Simulation summary

## Ru(0001) surface with a (2×2) overlayer of O in hcp hollows at 0.25 ML coverage, band of the up-and-down vibration of H bonded to three Ru (2 modes per cell) at the reacting site after the step H2 → H* + H* (H2 dissociates at a bond to H), 1.0 nm² supercell
GGA-PBEsol results
remark: such values missed their lab check in r2SCAN+rVV10; the product may have lower forms
harmonic wavenumber (intensity-weighted mean): 1178 cm-1

## bare (111)-oriented Ir, band of the Al-C stretch of CH3 bonded to Al (mixed with the rock of CH3 bonded to Al; one mode per cell) at the reacting site before the step Cl* + AlMe2* → AlMe2Cl (earlier: AlMe2Cl monomer dissociates at its bond to Cl), 1.0 nm² supercell
rev-vdW-DF2 results
remark: such values missed their lab check in r2SCAN+rVV10
harmonic wavenumber: 667 cm-1

## OH-terminated α-cristobalite SiO2(101) with 4.9 single Si-OH groups per nm², band of the bend of SiH bonded to two N and O (the higher in wavenumber of 2 such; one mode per cell) at the reacting site after the step O-SiMe3* + SiH(NMe2)3 → O-SiH(NMe2)2* + SiMe3(NMe2) (earlier: SiMe3(NMe2) binds at O-H and loses NMe2 as HNMe2), 1.6 nm² supercell
rev-vdW-DF2 results
remark: such values missed their lab check in r2SCAN+rVV10; the product may have lower forms
harmonic wavenumber: 857 cm-1

## β-Si3N4(10-10) covered with NH2 (4.5 nm⁻²) and NH (4.5 nm⁻²), loss peak (mostly the symmetric N-H stretch of hydrogen-bonded NH2 bonded to Si) in the infrared difference spectrum (after less before, reacting groups only, field normal to the surface, 20 cm-1 line width) of the step N-H* + HfCl4 → N-HfCl3* + HCl, 1.3 nm² supercell
r2SCAN+rVV10 results
remark: such values missed their lab check in r2SCAN+rVV10; the product may have lower forms
harmonic wavenumber: 3419 cm-1

## hydroxylated hexagonal La2O3(0001), with 10.0 OH per nm², band of the O-H stretch of hydrogen-bonded OH bonded to Hf and two La (one mode per cell) at the reacting site before the step O-HfCl3* + H2O → O-HfCl2(OH)* + HCl (earlier: HfCl4 binds at O-H and loses Cl as HCl), 1.2 nm² cell
rev-vdW-DF2 results
remark: such values missed their lab check in r2SCAN+rVV10; one of several forms of this termination
harmonic wavenumber: 3433 cm-1

## 4H-SiC, nitrogen-nitrogen pair (N_i–N_C), 4H polytype, charge +1, Cs symmetry, local vibrational mode: the 2nd highest of 5
RPBE at r2SCAN's lattice results
harmonic wavenumber: 1054 cm-1

## hydroxylated m-HfO2(-111) (2.3 terminal OH and 2.3 μ-OH per nm²), band of the symmetric C-H stretch of CH3 bonded to S (one mode per cell) at the reacting site after the step OH* + MeSO3H → O3SMe* + H2O, 1.3 nm² supercell
r2SCAN+rVV10 results
remark: such values missed their lab check in r2SCAN+rVV10; the product may have lower forms
harmonic wavenumber: 3052 cm-1
anharmonic wavenumber (Morse estimate): 2927 cm-1
harmonic wavenumber with D in place of H: 2185 cm-1

## amorphous InGaZnO4 surface carrying 6.9 × 10¹⁴ OH/cm², band of the Ga-O stretch of O bonded to Ga and Mo (mixed with the Mo-O stretch of O bonded to Ga and Mo; one mode per cell) at the reacting site after the step O-H* + MoO2Cl2 → O-MoO2Cl* + HCl, 1.2 nm² supercell
r2SCAN+rVV10 results
remark: such values missed their lab check in r2SCAN+rVV10; one small patch, and a learned potential made the glass; the product may have lower forms; less sure, as it couples to atoms that were held
harmonic wavenumber: 488 cm-1
harmonic wavenumber with D in place of H: 488 cm-1

## hydroxylated α-Al2O3(0001), with 15.3 bridging OH per nm², band of the bend of CH bonded to two C and Ru (mixed with the bend of OH bonded to two Al; the 5th highest in wavenumber of 5 such; 5 modes per cell) at the reacting site after the step O-H* + Ru(EtCp)2 → O-Ru(EtCp)* + EtCpH, 1.4 nm² cell
GGA-PBEsol results
remark: such values missed their lab check in r2SCAN+rVV10; the product may have lower forms
harmonic wavenumber (intensity-weighted mean): 793 cm-1

## bare (0001)-oriented Co, band of the symmetric Co-O stretch of O bonded to three Co and Mo (mixed with the Mo-O stretch of O bonded to three Co and Mo; one mode per cell) at the reacting site after the step MoOCl4 → MoOCl3* + Cl*, 0.8 nm² supercell
GGA-PBEsol results
remark: such values missed their lab check in r2SCAN+rVV10; the product may have lower forms
harmonic wavenumber: 374 cm-1

## H/Si(100)-(2×1) at 1 ML coverage (one H on each dimerized Si), band of the rock of CH3 bonded to C (mixed with the bend of CH bonded to two C and Hf; the higher in wavenumber of 2 such; 2 modes per cell) at the reacting site after the step Si-H* + Hf(MeCp)2Me(OMe) → Si-Hf(MeCp)2(OMe)* + CH4, 1.2 nm² supercell
GGA-PBEsol results
remark: the product may have lower forms
harmonic wavenumber (intensity-weighted mean): 998 cm-1

## Ga1 N1, manganese-lithium pair (Mn_Ga–Li_Ga), charge -2, Cs symmetry, local vibrational mode: the highest of 8, mostly of atoms other than the defect's Li
RPBE at r2SCAN's lattice results
remark: may lie within the host's longitudinal optical band
harmonic wavenumber: 731 cm-1

## bare (111)-oriented Rh, band of the Al-Cl stretch of Cl bonded to Al and Rh (one mode per cell) at the reacting site after the step AlCl3 → AlCl2* + Cl*, 1.0 nm² supercell
GGA-PBEsol results
remark: such values missed their lab check in r2SCAN+rVV10; the product may have lower forms
harmonic wavenumber: 360 cm-1

## diamond (C), hydrogen-magnesium pair (H_i–Mg_C), charge -1, Cs symmetry, local vibrational mode: the 2nd highest of 4, mostly of atoms other than the defect's H and Mg
RPBE at r2SCAN's lattice results
remark: may depend on the cell's size and k-points
harmonic wavenumber: 1393 cm-1

## As1 Ga1, lithium-beryllium pair (Li_i–Be_Ga), charge 0, C3v symmetry, local vibrational mode: the highest of 4
RPBE at r2SCAN's lattice results
remark: may depend on the cell's size and k-points
harmonic wavenumber: 587 cm-1

## AlN(10-10), with one NH2 on each top Al and one H on each top N, band of the Al-N stretch of NH bonded to Al and Hf (mixed with the bend of NH bonded to Al and Hf; twist of NH2 bonded to Al and Hf; one mode per cell) at the reacting site before the step N-H* + N-Hf(NH2)3* → (N)2Hf(NH2)2* + NH3 (earlier: HfCl4 binds at N-H and loses Cl as HCl, then NH3 replaces the grafted group's Cl with NH2, releasing HCl (three times)), 0.9 nm² cell
r2SCAN+rVV10 results
harmonic wavenumber: 814 cm-1